| Formula | Space group | Method | Bulk modulus [GPa] |
|---|---|---|---|
| Mn4BeAlB4 | Pmmm, #47 | DFT-r2SCAN | 138 |